formula  symmetry  case  functional  remark  average electron effective mass [mₑ]
ordered Zn0.5Mg0.25Cd0.25S0.75Se0.25  Pm, #6  -  LDA  -  0.16
Bi2Sb2S3Se3  Pmc21  sheet, 2 layers  r2SCAN+D3(BJ)  -  0.25
ordered Zr0.75Ti0.25Se2  R-3m, #166  -  r2SCAN+D3(BJ)  doubtful: the gap is so narrow that the bands may be inverted  0.44
MgHgPbSiP4  I-4, #82  -  HSE06  doubtful  0.13
Rb2MgHF3  Immm  -  r2SCAN+rVV10  -  0.75
ordered BiAsSe2Te0.25S0.75  Pm, #6  -  rev-vdW-DF2  doubtful: the gap is so narrow that the bands may be inverted  0.13
Fr2SnI4  I4/mmm, #139  -  r2SCAN+SOC  -  0.14
ordered GaSe0.5S0.5  R3m, #160  -  LDA  doubtful  0.34
KRbCdSiS4  I222, #23  -  PBEsol  -  0.33
ordered Mg0.2Cd0.4Hg0.4S  Imm2, #44  -  r²SCAN  -  0.14
ordered Mg2Si0.5Ge0.5O4  Pmc21, #26  -  OFR2  -  0.41
CsSnSb  P63mc, #186  -  PBEsol  doubtful: two programs disagree under PBEsol  0.73
Cd2SnS4  I-4, #82  -  PBEsol  -  0.17
CaPb2Br6  C2/m, #12  isolated sheet, layer count 2  MS1  -  0.58
Li2TlICl2  I-42m  -  r2SCAN+rVV10  -  0.49
MgMoO4  C2/c  -  rVV10  -  2.46